Simulation summary

At the r2SCAN level, Fe$_2$La$_7$Li$_3$O$_{16}$ in Cm, no. 8 shows a net magnetic moment μ of 0.00 μ_B/atom.
At the r²SCAN+rVV10 level, B$_4$S$_7$Sn in Pmn2$_1$, no. 31 shows a net magnetic moment μ of 0.00 μ_B/atom.
At the HSE06 level, AuInO$_2$ in P6$_3$/mmc, no. 194 shows a phonon thermal conductivity in the direction of highest conductivity at 300 K from HSE06 Boltzmann transport calculations of 41.82 W m⁻¹ K⁻¹.
According to Boltzmann equation in r²SCAN, otavite (CdCO3) in R-3c has a proportion of κ$_L$ due to wave-like phonon tunnelling at 300 K (Boltzmann equation, r2SCAN) of 6.84 %, a lattice thermal conductivity anisotropy κ$_{max}$/κ$_{min}$ at 300 K (r2SCAN) of 1.09, a minimum over directions of the r2SCAN lattice thermal conductivity (LTC) at 300 K of 4.10 W m⁻¹ K⁻¹, a mode-averaged phonon linewidth normalized by frequency at 300 K with the r2SCAN meta-GGA of 2.5 % and a directionally averaged lattice thermal conductivity κ$_L$ at 300 K from the r2SCAN phonon BTE of 4.36 W m⁻¹ K⁻¹.
According to r2SCAN, langasite-type Ba$_3$Ga$_3$O$_{14}$Si$_2$Ta has an average sound velocity v$_m$ of 3.33 km/s, a max. P-wave velocity V$_P$ over all directions of 5.78 km/s, a slowest speed of sound in any crystal direction of 2.79 km/s, a polycrystalline acoustic impedance of 30.2 MRayl and a κ$_{min}$ (Cahill, 300 K) of 0.96 W m⁻¹ K⁻¹.
According to r2SCAN, NiSb$_2$Ti$_4$ in I4/mcm, no. 140 has a shear modulus G of 60 GPa and a Young's modulus (Y) of 149 GPa.
At the r²SCAN+rVV10 level, Zn(N3)2 in P21/c shows a B$_0$ of 29 GPa.
At the r2SCAN level, AuAlSeS in I212121 shows a formation energy per atom of -0.64 eV per atom.
At the r²SCAN+rVV10 level, MnZnGa in P63/mmc shows a highest magnetic moment on any atom of 3.68 μ_B, a μ_0M_s of 0.00 T, an abs((N_↑ − N_↓)/(N_↑ + N_↓)) at E$_F$ of 0.00 % and an energy of the lowest non-ferromagnetic order relative to the ferromagnetic state of -46 meV per magnetic atom.
At the r²SCAN+rVV10 level, AgAsS in Pnma shows a calculated density of 5.18 g/cc, a decomposition energy ΔE$_d$ (compound minus competing phases) of 30 meV/atom and a crystal binding energy relative to isolated atoms of 3.20 eV per atom.
According to r2SCAN, the (110) surface of Y5GeS4 in I4/m has an E$_{vac}$ − E$_F$ of 2.15 eV.
According to r²SCAN, with independent particles, Ni$_{15}$SbZn$_4$ in P4/mmm, no. 123 has a film extinction coefficient at 193 nm of 1.83 and a n$_{film}$(193 nm) of 1.38.
According to PBEsol, CuRhZr in Cmcm, no. 63 has a calculated VBM–CBM gap of 0.00 eV.
At the r²SCAN+rVV10 level, As$_3$In$_4$P in Pmm2, no. 25 shows a B$_0$ of 63 GPa.
At the r²SCANh level, BrDyH$_2$O$_2$ in P2$_1$/m, no. 11 (remark: without LO-TO splitting) shows a highest phonon wavenumber at q = 0 (without LO–TO splitting) of 3751 1/cm.
At the r2SCAN level, the AgPRbS$_3$ (010) surface in C2/m, no. 12 shows a surface energy per unit area of 0.19 J m-2.